Simulation summary

Task: estimate the DFT-HSE06 result for TiUBaO₆ [P2₁/c].
Answer: calculated direct gap Eg^dir 3.89 eV, calculated band gap including spin-orbit coupling 3.51 eV and calculated Eg^dir (with SOC) 3.51 eV

Q: What does DFT-HSE06 give for double perovskite MnNiTb₂O₆ (remark: 4f levels left out)?
A: The calculated direct gap Eg^dir is 3.35 eV.

Task: estimate the DFT-HSE06 result for Pr₂NCl₃ [Ibam] (remark: 4f levels left out).
Answer: calculated direct gap Eg^dir 4.44 eV

Task: estimate the DFT-HSE06 result for V₄Ti₂O₉ [P3̄c1].
Answer: calculated direct gap Eg^dir 1.63 eV